First-principles data

## orthorhombic Al5Co6W in Cmmm
DFT-r2SCAN results
DOS(EF): 0.34 per eV per atom

## KPtF6 in R-3
DFT-r2SCAN results
DOS(EF): 0.76 per eV per atom

## tetragonal TaRu2Ge in I4/mmm
DFT-r2SCAN results
DOS(EF): 0.42 per eV per atom

## La3MgCo8 in P3m1
DFT-r2SCAN results
DOS(EF): 0.64 per eV per atom

## orthorhombic Ga2Co3Mn3 in Pmmm
DFT-r2SCAN results
DOS(EF): 0.53 per eV per atom

## tetragonal Sn4PtIr3Sr2 in P-4m2
DFT-r2SCAN results
DOS(EF): 0.67 per eV per atom

## rhombohedral Al3Sr2Si in R-3m
DFT-r2SCAN results
DOS(EF): 0.42 per eV per atom

## tetragonal ZnCu2AsS4 in I-42m
DFT-r2SCAN results
DOS(EF): 0.38 per eV per atom

## rhombohedral InPt4Sc3 in R-3m
DFT-r2SCAN results
DOS(EF): 0.49 per eV per atom

## TlNi2Se2 in I4/mmm
DFT-r2SCAN results
DOS(EF): 0.51 per eV per atom

## hexagonal CuPdLa in P-6m2
DFT-r2SCAN results
DOS(EF): 0.60 per eV per atom

## orthorhombic Ga4LaSr in Immm
DFT-r2SCAN results
DOS(EF): 0.40 per eV per atom

## triclinic MnSi4P4 in P1
DFT-r2SCAN results
DOS(EF): 0.18 per eV per atom

## Cu4AuAl in C2/m
DFT-r2SCAN results
DOS(EF): 0.30 per eV per atom

## orthorhombic Zn4Au2La in Cmmm
DFT-r2SCAN results
DOS(EF): 0.40 per eV per atom

## monoclinic Ir3NiSb8 in P2/m
DFT-r2SCAN results
DOS(EF): 0.30 per eV per atom

## rhombohedral Ga4RhRu2Sc in R-3m
DFT-r2SCAN results
DOS(EF): 0.27 per eV per atom

## TiV2Pt in Ama2
DFT-r2SCAN results
DOS(EF): 0.61 per eV per atom

## tetragonal Au2Pd5Mn in I4/mmm
DFT-r2SCAN results
DOS(EF): 0.58 per eV per atom

## rhombohedral Rh9Cr2W in R3m
DFT-r2SCAN results
DOS(EF): 0.87 per eV per atom

## CaAgAu2Ga in I-4m2
DFT-r2SCAN results
DOS(EF): 0.34 per eV per atom

## monoclinic Sc6Sb3As2Te in C2/m
DFT-r2SCAN results
DOS(EF): 0.23 per eV per atom

## Mn2CrVSe6 in R3
DFT-r2SCAN results
DOS(EF): 0.40 per eV per atom

## tetragonal Pd9FeSb2 in P4/mmm
DFT-r2SCAN results
DOS(EF): 0.43 per eV per atom